First-principles data

Task: estimate the rev-vdW-DF2//r2SCAN+rVV10 result for the reaction Zr* + 4 F* + 4 HCOOH(g) → Zr vacancy + Zr(HCOO)4(g) + 4 HF(g) at a top Zr atom (originally bonded to 6 F; already out on the surface, 6.4 Å from its lattice site) on fluorinated m-ZrO₂(-111) with 18.0 F/nm² (in a rebuilt form of the surface, 1.33 nm² cell) (remark: r2SCAN+rVV10 missed its lab check on which materials etch; the last uptake includes an O atom's return to its site; the surface has many rebuilt forms, and lower ones may exist; the surface is metastable, as it has a lower form).
Answer: ΔE_overall per atom removed 3.05 eV

Task: estimate the HSE06-D3(BJ)//r2SCAN+rVV10 result for the reaction Zr* + 4 F* + 3 Hacac(g) → Zr vacancy + ZrF(acac)3(g) + 3 HF(g) at a top Zr atom (originally bonded to 6 F) on ZrF₄ (amorphous) (1.39 nm² cell) (remark: r2SCAN+rVV10 missed its lab check on which materials etch; one site of one small amorphous model).
Answer: ΔE_overall per atom removed 2.59 eV

Task: estimate the r2SCAN+rVV10 result for the reaction Ga* + 3 F* + H2O(g) → Ga vacancy + GaF2(OH)(g) + HF(g) at a top Ga atom (originally bonded to 5 F) on fivefold site on the (01-12) surface of GaF₃ (2.01 nm² cell) (remark: this method missed its lab check on which materials etch).
Answer: ΔE_overall per atom removed 4.93 eV